Relaxed structures from a DFT study of Ti substituting for Mo at the coincidence interface of tetragonal MoSi2(110) with Si-terminated 3C-SiC(111)

They can include metastable forms and reference structures, such as a clean host or a free molecule. Learned potentials proposed many of the starting structures, and made any amorphous part.

A periodic cell (C36Mo23Si84Ti), relaxed in r2SCAN with the first 30 atoms held:
144
Lattice="9.0347 0 0 4.4959 7.8367 0 -0.4958 0.0552 24.0466" pbc="T T T"
Si 1.462 2.623 20.817
Si 4.448 2.596 20.824
Si 2.939 5.212 20.77
Si 4.48 7.847 20.835
Si 7.48 7.832 20.814
Si 10.461 7.825 20.773
Si 7.458 2.603 20.939
Si 5.952 5.205 20.933
Si 8.965 5.215 20.911
C 11.989 6.964 21.324
C 2.941 1.724 21.387
C 5.919 1.68 21.503
C 4.384 4.33 21.497
C 7.455 4.339 21.492
C 10.521 4.354 21.494
C 8.992 6.992 21.493
C 9.02 1.738 21.565
C 5.98 6.989 21.563
Si 11.907 6.914 23.203
Si 2.877 1.684 23.277
Si 9.576 2.962 23.502
Mo 2.838 4.301 23.549
Si 7.32 6.858 23.499
Mo 5.127 0.347 23.55
Mo 0.604 0.367 23.583
Si 7.329 1.659 23.645
Si 5.136 2.99 23.623
Si 5.071 5.556 23.643
Mo 7.377 4.29 23.733
Si 9.638 5.598 23.667
Si 2.204 0.956 1.704
Si 2.232 3.576 1.736
Si 4.481 7.506 1.71
Si 8.987 7.514 1.734
Si 6.722 0.934 1.771
Mo 4.468 2.271 1.786
Mo 8.996 2.272 1.814
Si 6.737 3.581 1.827
Si 4.433 4.884 1.771
Si 8.986 4.883 1.825
Mo 6.724 6.19 1.814
Mo 11.247 6.19 1.814
Mo 1.091 0.315 4.046
Mo 5.609 0.317 4.041
Si 3.353 1.623 4.013
Si 7.878 1.626 4.038
Si 5.585 2.916 4.025
Si 10.111 2.921 4.036
Si 5.605 5.548 4.033
Si 10.13 5.555 4.03
Si 7.841 6.842 4.036
Si 12.36 6.846 4.036
Mo 3.337 4.234 4.062
Mo 7.86 4.234 4.07
Si 2.202 0.961 6.287
Si 6.732 0.974 6.293
Mo 4.477 2.274 6.283
Mo 8.997 2.278 6.308
Si 2.211 3.583 6.313
Si 6.748 3.592 6.31
Si 4.458 4.884 6.307
Si 8.976 4.883 6.32
Mo 6.718 6.19 6.301
Mo 11.231 6.206 6.315
Si 4.471 7.506 6.297
Si 8.983 7.509 6.291
Ti 5.617 0.319 8.527
Si 3.334 1.619 8.503
Si 5.613 2.95 8.527
Mo 3.326 4.233 8.533
Mo 1.082 0.309 8.571
Si 7.874 1.617 8.59
Si 10.093 2.903 8.637
Mo 7.873 4.226 8.614
Si 10.128 5.528 8.615
Si 5.614 5.555 8.575
Si 7.864 6.845 8.567
Si 12.373 6.832 8.587
Mo 4.482 2.289 10.609
Si 2.268 0.949 10.76
Si 6.697 0.952 10.759
Si 4.478 4.882 10.756
Mo 6.72 6.205 10.794
Mo 11.25 6.206 10.753
Si 9.001 7.516 10.773
Mo 9.018 2.231 10.948
Si 2.264 3.572 10.861
Si 6.703 3.579 10.886
Si 4.483 7.451 10.913
Si 8.993 4.912 10.988
Si 4.467 2.566 13.121
Si 2.926 5.217 13.203
Si 6.021 5.256 13.22
Si 7.407 7.739 13.201
Si 10.486 7.79 13.195
Si 1.421 2.613 13.253
Si 7.497 2.647 13.28
Si 8.975 5.168 13.308
Si 4.46 7.84 13.323
C 2.943 1.691 13.804
C 5.989 1.715 13.842
C 4.473 4.336 13.801
C 8.977 1.742 13.949
C 10.495 4.33 13.937
C 8.963 6.94 13.858
C 11.985 6.954 13.905
C 7.468 4.351 13.975
C 5.932 6.959 13.979
Si 2.953 1.715 15.723
Si 4.467 4.34 15.733
Si 5.981 1.727 15.756
Si 8.982 1.74 15.837
Si 7.466 4.342 15.829
Si 10.484 4.331 15.801
Si 8.961 6.949 15.768
Si 5.951 6.956 15.833
Si 11.982 6.952 15.802
C 1.463 0.868 16.432
C 4.462 0.859 16.377
C 7.477 0.86 16.434
C 2.966 3.453 16.382
C 5.96 3.464 16.428
C 4.449 6.07 16.43
C 10.466 6.079 16.41
C 8.973 3.477 16.468
C 7.465 6.082 16.454
Si 1.463 0.868 18.309
Si 4.463 0.86 18.275
Si 7.479 0.861 18.32
Si 2.958 3.464 18.277
Si 5.963 3.47 18.336
Si 4.452 6.08 18.314
Si 7.46 6.072 18.345
Si 10.464 6.079 18.295
Si 8.962 3.476 18.354
C 1.444 2.609 18.941
C 4.457 2.595 18.936
C 2.939 5.204 18.897
C 4.464 7.833 18.944
C 7.46 7.818 18.936
C 10.46 7.824 18.899
C 7.465 2.584 19.006
C 5.942 5.215 18.999
C 8.975 5.218 18.994

A slab (C36Mo23Si84Ti, net moment 8.6 μB), relaxed in r2SCAN with the first 30 atoms held:
144
Lattice="9.0347 0 0 4.4959 7.8367 0 0 0 34.61" pbc="T T F"
Si 11.976 5.209 14.015
Si 10.463 7.821 14.015
Si 9.02 0.008 14.079
Si 4.449 2.593 14.068
Si 10.499 2.619 14.06
Si 7.482 7.828 14.06
Si 7.46 2.6 14.18
Si 5.953 5.201 14.18
Si 8.967 5.21 14.155
C 2.943 1.721 14.632
C 11.991 6.961 14.568
C 5.921 1.676 14.744
C 4.386 4.327 14.744
C 7.457 4.336 14.736
C 10.523 4.35 14.737
C 8.995 6.988 14.737
C 9.022 1.736 14.808
C 5.981 6.987 14.808
Si 11.908 6.913 16.448
Si 2.877 1.683 16.521
Si 9.576 2.962 16.745
Si 7.32 6.857 16.745
Mo 5.128 0.347 16.794
Mo 0.604 0.366 16.828
Mo 2.838 4.3 16.794
Si 7.329 1.659 16.888
Si 5.136 2.991 16.867
Si 5.072 5.556 16.888
Si 9.637 5.598 16.912
Mo 7.377 4.289 16.978
Si 4.469 2.605 6.505
Si 7.476 2.604 6.509
Si 10.484 2.603 6.497
Si 5.964 5.213 6.509
Si 8.971 5.212 6.506
Si 11.987 5.213 6.515
Si 7.46 7.823 6.497
Si 10.472 7.828 6.515
Si 13.486 7.827 6.512
C 2.959 1.731 7.111
C 5.972 1.733 7.138
C 8.983 1.733 7.132
C 4.46 4.343 7.138
C 7.469 4.342 7.14
C 10.478 4.34 7.129
C 5.958 6.955 7.132
C 8.965 6.954 7.129
C 11.98 6.955 7.132
Si 2.959 1.73 9.01
Si 5.972 1.734 9.038
Si 8.982 1.734 9.032
Si 4.462 4.343 9.038
Si 7.467 4.341 9.039
Si 10.474 4.339 9.028
Si 5.959 6.953 9.032
Si 8.961 6.951 9.028
Si 11.979 6.955 9.033
C 4.46 0.86 9.647
C 2.951 3.466 9.647
C 10.469 6.08 9.649
C 1.459 0.862 9.651
C 7.481 0.861 9.663
C 5.968 3.473 9.685
C 8.97 3.472 9.678
C 4.455 6.086 9.663
C 7.46 6.077 9.678
Si 1.461 0.863 11.542
Si 4.463 0.858 11.535
Si 2.951 3.469 11.535
Si 10.466 6.078 11.539
Si 7.483 0.861 11.558
Si 5.969 3.474 11.591
Si 8.961 3.474 11.582
Si 4.456 6.087 11.558
Si 7.458 6.069 11.582
C 11.978 5.209 12.14
C 10.464 7.823 12.14
C 4.457 2.598 12.178
C 7.468 2.582 12.243
C 10.475 2.604 12.176
C 5.941 5.218 12.243
C 8.975 5.215 12.227
C 7.457 7.815 12.176
C 13.498 7.835 12.183
Si 1.709 1.006 18.998
Si 10.773 3.626 19.026
Si 8.492 7.565 19.027
Si 13.022 7.559 19.003
Si 6.227 0.985 19.062
Mo 3.975 2.319 19.076
Mo 8.5 2.322 19.105
Si 6.242 3.631 19.12
Si 3.939 4.935 19.062
Si 8.49 4.934 19.117
Mo 6.23 6.242 19.103
Mo 10.752 6.244 19.103
Mo 0.601 0.362 21.343
Mo 5.114 0.365 21.341
Si 2.861 1.673 21.312
Si 7.385 1.674 21.323
Si 5.088 2.963 21.323
Si 9.618 2.967 21.326
Mo 2.846 4.278 21.341
Si 5.112 5.597 21.32
Si 9.64 5.599 21.319
Si 7.346 6.891 21.322
Si 11.869 6.891 21.327
Mo 7.363 4.283 21.363
Si 1.716 1.013 23.586
Si 6.239 1.013 23.591
Mo 3.979 2.321 23.598
Mo 8.499 2.322 23.6
Si 6.243 3.629 23.596
Si 10.758 3.63 23.593
Si 3.967 4.93 23.58
Si 8.488 4.929 23.596
Mo 6.23 6.24 23.606
Mo 10.749 6.242 23.598
Si 8.492 7.551 23.582
Si 13.011 7.554 23.59
Mo 5.112 0.36 25.832
Mo 2.85 4.283 25.832
Mo 0.591 0.376 25.858
Si 2.869 1.677 25.871
Si 7.4 1.685 25.888
Si 5.092 2.965 25.872
Si 9.598 2.958 25.887
Mo 7.371 4.268 25.858
Si 5.115 5.595 25.862
Si 9.636 5.597 25.873
Si 7.343 6.886 25.862
Si 11.859 6.884 25.871
Si 6.222 1.001 28.028
Mo 3.982 2.321 28.034
Si 10.777 3.639 28.027
Mo 6.229 6.241 28.003
Mo 10.746 6.239 28.034
Si 1.737 0.95 28.119
Si 6.225 3.695 28.119
Si 3.951 4.92 28.103
Si 8.438 4.977 28.12
Si 13.053 7.504 28.118
Si 8.507 7.56 28.103
Ti 8.499 2.322 28.249

A slab (C36Mo23Si84Ti, net moment 8.6 μB), relaxed in r2SCAN with the first 30 atoms held:
144
Lattice="9.0347 0 0 4.4959 7.8367 0 0 0 34.61" pbc="T T F"
Si 11.976 5.209 14.015
Si 10.463 7.821 14.015
Si 9.02 0.008 14.079
Si 4.449 2.593 14.068
Si 10.499 2.619 14.06
Si 7.482 7.828 14.06
Si 7.46 2.6 14.18
Si 5.953 5.201 14.18
Si 8.967 5.21 14.155
C 2.943 1.721 14.632
C 11.991 6.961 14.568
C 5.921 1.676 14.744
C 4.386 4.327 14.744
C 7.457 4.336 14.736
C 10.523 4.35 14.737
C 8.995 6.988 14.737
C 9.022 1.736 14.808
C 5.981 6.987 14.808
Si 11.908 6.913 16.448
Si 2.877 1.683 16.521
Si 9.576 2.962 16.745
Si 7.32 6.857 16.745
Mo 5.128 0.347 16.794
Mo 0.604 0.366 16.828
Mo 2.838 4.3 16.794
Si 7.329 1.659 16.888
Si 5.136 2.991 16.867
Si 5.072 5.556 16.888
Si 9.637 5.598 16.912
Mo 7.377 4.289 16.978
Si 4.469 2.605 6.505
Si 7.476 2.604 6.509
Si 10.484 2.603 6.497
Si 5.964 5.213 6.509
Si 8.971 5.212 6.506
Si 11.987 5.212 6.515
Si 7.46 7.823 6.497
Si 10.472 7.828 6.515
Si 13.486 7.827 6.512
C 2.959 1.73 7.111
C 5.972 1.733 7.138
C 8.983 1.733 7.132
C 4.46 4.343 7.138
C 7.469 4.342 7.14
C 10.478 4.34 7.128
C 5.958 6.954 7.132
C 8.965 6.954 7.128
C 11.98 6.955 7.132
Si 2.958 1.73 9.01
Si 5.972 1.734 9.038
Si 8.982 1.734 9.032
Si 4.462 4.342 9.038
Si 7.467 4.341 9.04
Si 10.474 4.339 9.028
Si 5.959 6.953 9.032
Si 8.961 6.951 9.028
Si 11.979 6.955 9.033
C 4.46 0.86 9.647
C 2.951 3.466 9.647
C 10.468 6.08 9.649
C 1.459 0.862 9.651
C 7.481 0.861 9.663
C 5.968 3.473 9.685
C 8.97 3.472 9.678
C 4.455 6.086 9.663
C 7.46 6.077 9.678
Si 1.46 0.863 11.542
Si 4.463 0.858 11.535
Si 2.951 3.469 11.535
Si 10.466 6.078 11.539
Si 7.483 0.86 11.558
Si 5.969 3.474 11.591
Si 8.961 3.473 11.582
Si 4.455 6.087 11.558
Si 7.458 6.069 11.582
C 11.978 5.209 12.14
C 10.464 7.822 12.14
C 4.457 2.598 12.178
C 7.468 2.582 12.242
C 10.475 2.604 12.176
C 5.941 5.217 12.242
C 8.975 5.215 12.226
C 7.457 7.815 12.176
C 13.498 7.835 12.183
Si 1.709 1.006 18.998
Si 10.773 3.626 19.026
Si 8.492 7.565 19.026
Si 13.022 7.559 19.003
Si 6.227 0.985 19.062
Mo 3.975 2.319 19.077
Mo 8.502 2.319 19.106
Si 6.242 3.632 19.121
Si 3.939 4.935 19.062
Si 8.49 4.934 19.117
Mo 6.228 6.245 19.106
Mo 10.752 6.244 19.105
Mo 5.114 0.365 21.342
Si 2.861 1.674 21.315
Si 7.381 1.676 21.32
Si 5.089 2.964 21.329
Si 9.618 2.971 21.323
Mo 2.847 4.279 21.342
Si 5.113 5.593 21.32
Si 9.638 5.599 21.324
Si 7.349 6.889 21.323
Si 11.868 6.89 21.331
Mo 0.6 0.364 21.357
Mo 7.364 4.281 21.36
Si 1.722 1.014 23.597
Si 6.234 1.014 23.585
Mo 3.975 2.319 23.597
Mo 8.495 2.33 23.605
Si 6.241 3.631 23.604
Si 10.76 3.635 23.587
Si 3.967 4.928 23.585
Si 8.486 4.931 23.604
Mo 6.233 6.233 23.605
Mo 10.752 6.244 23.597
Si 8.493 7.549 23.587
Si 13.007 7.55 23.601
Mo 5.116 0.363 25.84
Mo 2.846 4.281 25.84
Mo 0.598 0.363 25.851
Si 2.871 1.679 25.879
Si 7.384 1.667 25.869
Si 5.105 2.973 25.885
Si 9.621 2.962 25.869
Ti 7.363 4.281 25.89
Si 5.106 5.6 25.869
Si 9.622 5.589 25.887
Si 7.343 6.896 25.869
Si 11.856 6.883 25.879
Mo 3.967 2.314 28.043
Mo 8.488 2.34 28.018
Mo 6.239 6.222 28.018
Mo 10.76 6.248 28.043
Si 1.69 0.995 28.142
Si 6.211 1.008 28.105
Si 10.776 3.652 28.104
Si 3.951 4.911 28.105
Si 8.515 7.554 28.104
Si 13.037 7.567 28.142
Si 6.254 3.639 28.175
Si 8.472 4.923 28.176

A slab (C36Mo23Si84Ti, net moment 4.7 μB), relaxed in r2SCAN with the first 30 atoms held:
144
Lattice="9.0347 0 0 4.4959 7.8367 0 0 0 34.61" pbc="T T F"
Si 11.976 5.209 14.015
Si 10.463 7.821 14.015
Si 9.02 0.008 14.079
Si 4.449 2.593 14.068
Si 10.499 2.619 14.06
Si 7.482 7.828 14.06
Si 7.46 2.6 14.18
Si 5.953 5.201 14.18
Si 8.967 5.21 14.155
C 2.943 1.721 14.632
C 11.991 6.961 14.568
C 5.921 1.676 14.744
C 4.386 4.327 14.744
C 7.457 4.336 14.736
C 10.523 4.35 14.737
C 8.995 6.988 14.737
C 9.022 1.736 14.808
C 5.981 6.987 14.808
Si 11.908 6.913 16.448
Si 2.877 1.683 16.521
Si 9.576 2.962 16.745
Si 7.32 6.857 16.745
Mo 5.128 0.347 16.794
Mo 0.604 0.366 16.828
Mo 2.838 4.3 16.794
Si 7.329 1.659 16.888
Si 5.136 2.991 16.867
Si 5.072 5.556 16.888
Si 9.637 5.598 16.912
Mo 7.377 4.289 16.978
Ti 8.943 1.733 4.715
Si 6.004 0.009 6.51
Si 4.473 2.599 6.531
Si 7.474 2.606 6.475
Si 10.49 2.603 6.466
Si 5.972 5.216 6.536
Si 8.97 5.187 6.505
Si 11.984 5.216 6.53
Si 7.446 7.833 6.503
Si 13.491 7.822 6.479
C 2.963 1.733 7.12
C 4.461 4.344 7.137
C 10.483 4.338 7.133
C 5.96 6.952 7.144
C 8.972 6.953 7.082
C 11.987 6.954 7.141
C 5.975 1.739 7.153
C 8.988 1.731 7.166
C 7.467 4.34 7.154
Si 2.957 1.73 9.013
Si 5.974 1.735 9.043
Si 8.98 1.734 9.021
Si 4.462 4.343 9.045
Si 7.468 4.341 9.044
Si 10.473 4.336 9.029
Si 5.96 6.955 9.036
Si 8.963 6.951 9.013
Si 11.981 6.957 9.035
C 4.46 0.857 9.645
C 10.468 6.08 9.645
C 1.457 0.863 9.655
C 7.482 0.861 9.67
C 2.951 3.466 9.65
C 5.968 3.474 9.692
C 8.97 3.47 9.683
C 4.456 6.087 9.668
C 7.464 6.08 9.676
Si 1.46 0.863 11.541
Si 4.463 0.855 11.533
Si 2.951 3.469 11.537
Si 10.464 6.079 11.536
Si 7.483 0.861 11.558
Si 5.97 3.474 11.593
Si 8.961 3.473 11.582
Si 4.456 6.088 11.56
Si 7.46 6.071 11.581
C 11.977 5.21 12.14
C 10.464 7.822 12.142
C 4.457 2.597 12.179
C 7.468 2.582 12.246
C 10.475 2.604 12.179
C 5.943 5.218 12.244
C 8.975 5.215 12.229
C 7.457 7.815 12.178
C 13.499 7.835 12.187
Si 1.711 1.007 18.998
Si 10.774 3.626 19.025
Si 8.493 7.566 19.027
Si 13.023 7.559 19.004
Si 6.228 0.986 19.061
Mo 3.976 2.319 19.075
Mo 8.501 2.323 19.102
Si 6.242 3.632 19.12
Si 3.939 4.936 19.063
Si 8.491 4.935 19.116
Mo 6.231 6.243 19.101
Mo 10.752 6.244 19.102
Mo 0.603 0.36 21.334
Mo 5.116 0.366 21.343
Si 2.861 1.674 21.308
Si 7.387 1.676 21.325
Si 5.088 2.964 21.319
Si 9.617 2.967 21.327
Mo 2.846 4.279 21.343
Si 5.113 5.597 21.324
Si 9.64 5.6 21.315
Si 7.347 6.891 21.326
Si 11.87 6.892 21.323
Mo 7.362 4.286 21.357
Si 1.717 1.016 23.579
Si 6.245 1.017 23.603
Mo 3.98 2.322 23.595
Mo 8.501 2.322 23.585
Si 6.245 3.627 23.589
Si 10.755 3.629 23.605
Si 3.964 4.929 23.584
Si 8.491 4.928 23.589
Mo 6.23 6.242 23.612
Mo 10.75 6.243 23.596
Si 8.496 7.555 23.586
Si 13.01 7.557 23.583
Mo 0.599 0.366 25.838
Mo 7.367 4.278 25.834
Mo 5.137 0.376 25.853
Si 2.865 1.676 25.857
Si 7.414 1.694 25.914
Si 5.093 2.968 25.858
Si 9.585 2.952 25.913
Mo 2.826 4.271 25.853
Si 5.114 5.592 25.879
Si 9.635 5.599 25.859
Si 7.349 6.887 25.878
Si 11.865 6.889 25.857
Mo 3.971 2.32 28.015
Mo 6.238 6.228 28.019
Mo 10.755 6.249 28.015
Si 1.724 0.967 28.066
Si 6.21 1.007 28.116
Si 6.248 3.648 28.059
Si 10.781 3.654 28.116
Si 3.932 4.905 28.134
Si 8.47 4.936 28.06
Si 13.047 7.526 28.065
Si 8.533 7.57 28.134

A slab (C36Mo23Si84Ti, net moment 6.7 μB), relaxed in r2SCAN with the first 30 atoms held:
144
Lattice="9.0347 0 0 4.4959 7.8367 0 0 0 34.61" pbc="T T F"
Si 11.976 5.209 14.015
Si 10.463 7.821 14.015
Si 9.02 0.008 14.079
Si 4.449 2.593 14.068
Si 10.499 2.619 14.06
Si 7.482 7.828 14.06
Si 7.46 2.6 14.18
Si 5.953 5.201 14.18
Si 8.967 5.21 14.155
C 2.943 1.721 14.632
C 11.991 6.961 14.568
C 5.921 1.676 14.744
C 4.386 4.327 14.744
C 7.457 4.336 14.736
C 10.523 4.35 14.737
C 8.995 6.988 14.737
C 9.022 1.736 14.808
C 5.981 6.987 14.808
Si 11.908 6.913 16.448
Si 2.877 1.683 16.521
Si 9.576 2.962 16.745
Si 7.32 6.857 16.745
Mo 5.128 0.347 16.794
Mo 0.604 0.366 16.828
Mo 2.838 4.3 16.794
Si 7.329 1.659 16.888
Si 5.136 2.991 16.867
Si 5.072 5.556 16.888
Si 9.637 5.598 16.912
Mo 7.377 4.289 16.978
Ti 8.947 1.742 4.737
Si 5.995 0.002 6.523
Si 4.472 2.598 6.516
Si 7.463 2.612 6.476
Si 10.497 2.607 6.466
Si 5.971 5.215 6.521
Si 8.972 5.193 6.515
Si 11.983 5.215 6.522
Si 7.446 7.833 6.5
Si 13.489 7.815 6.48
C 2.964 1.733 7.12
C 4.462 4.343 7.131
C 10.483 4.34 7.137
C 5.96 6.951 7.14
C 8.967 6.954 7.093
C 11.983 6.952 7.143
C 5.972 1.735 7.152
C 8.986 1.731 7.154
C 7.467 4.342 7.152
Si 2.958 1.73 9.012
Si 5.974 1.733 9.043
Si 8.98 1.735 9.016
Si 4.462 4.343 9.041
Si 7.469 4.341 9.044
Si 10.474 4.337 9.031
Si 5.959 6.955 9.034
Si 8.962 6.951 9.021
Si 11.981 6.956 9.037
C 4.46 0.858 9.646
C 2.952 3.466 9.65
C 10.467 6.08 9.648
C 1.457 0.863 9.651
C 7.483 0.862 9.667
C 5.968 3.473 9.688
C 8.97 3.47 9.68
C 4.456 6.085 9.666
C 7.462 6.079 9.677
Si 1.46 0.864 11.54
Si 4.463 0.856 11.535
Si 2.951 3.469 11.537
Si 10.464 6.079 11.538
Si 7.484 0.861 11.558
Si 5.97 3.474 11.592
Si 8.961 3.473 11.581
Si 4.456 6.087 11.559
Si 7.46 6.07 11.582
C 11.978 5.21 12.14
C 10.465 7.823 12.141
C 4.457 2.597 12.178
C 7.468 2.582 12.244
C 10.475 2.604 12.178
C 5.942 5.218 12.243
C 8.975 5.214 12.228
C 7.457 7.815 12.177
C 13.499 7.835 12.185
Si 1.71 1.007 18.999
Si 10.773 3.627 19.025
Si 8.493 7.566 19.027
Si 13.022 7.559 19.004
Si 6.228 0.986 19.061
Mo 3.975 2.32 19.074
Mo 8.501 2.323 19.101
Si 6.241 3.632 19.12
Si 3.939 4.936 19.063
Si 8.491 4.935 19.117
Mo 6.23 6.243 19.1
Mo 10.752 6.245 19.101
Mo 0.603 0.361 21.332
Mo 5.115 0.367 21.343
Si 2.86 1.675 21.309
Si 7.387 1.676 21.325
Si 5.088 2.965 21.32
Si 9.617 2.968 21.327
Mo 2.845 4.279 21.343
Si 5.113 5.597 21.324
Si 9.64 5.601 21.315
Si 7.347 6.892 21.326
Si 11.87 6.893 21.324
Mo 7.362 4.287 21.357
Si 1.715 1.015 23.58
Si 6.244 1.019 23.603
Mo 3.976 2.322 23.595
Mo 8.503 2.318 23.584
Si 6.243 3.625 23.59
Si 10.753 3.63 23.604
Si 3.962 4.932 23.584
Si 8.493 4.929 23.59
Mo 6.229 6.245 23.61
Mo 10.751 6.247 23.595
Si 8.494 7.557 23.585
Si 13.012 7.558 23.585
Mo 7.37 4.273 25.813
Mo 0.603 0.359 25.856
Mo 5.133 0.382 25.851
Si 2.845 1.673 25.857
Si 7.413 1.695 25.914
Si 5.077 2.967 25.86
Si 9.585 2.952 25.913
Mo 2.824 4.277 25.851
Si 5.122 5.576 25.874
Si 9.644 5.612 25.861
Si 7.359 6.872 25.874
Si 11.878 6.905 25.857
Mo 3.897 2.301 28.013
Si 6.266 3.546 28.039
Si 8.549 4.868 28.04
Mo 6.295 6.129 28.013
Mo 10.809 6.304 28.013
Si 1.746 0.856 28.104
Si 6.159 1.041 28.131
Si 10.776 3.715 28.131
Si 3.957 4.878 28.125
Si 8.543 7.535 28.125
Si 13.133 7.452 28.104
